{"compound": "baddeleyite (ZrO₂)", "system": "vacancy–Ta defect pair (Vac_O–Ta_Zr), charge 0, spin 1/2, on the O site with 4 Zr at a mean 2.21 Å, about C1 symmetry, nucleus: Zr with 6 O at 2.04 to 2.31 Å, 3.32 Å from the atom with the most spin", "method": "DFT-HSE06", "remark": "hardly checked against measurements for such a metal; the isotropic part is numerically unsure by about 3 MHz; the isotropic part lacks core polarization", "isotropic ⁹¹Zr hyperfine coupling a [MHz]": 8.57}
{"compound": "amorphous ZrO₂ sandwiched between TiN(001) electrodes with 5.2 additional O atoms/nm²", "system": "O atom (bonded to 1 Ti at 1.87 Å and 2 Zr at 2.12 to 2.22 Å; 2.8 Å from the defect's centre; 1.9 Å into the amorphous ZrO2 from the electrode's outer plane) at F on O's site (1.9 Å into the amorphous ZrO2 from the electrode's outer plane) in a stack", "method": "r2SCAN ΔSCF", "remark": "atoms' shifts narrowly missed their lab check; one small model of the interface", "core-level O 1s binding-energy shift (relative to the same atom without the defect) [eV]": 0.14}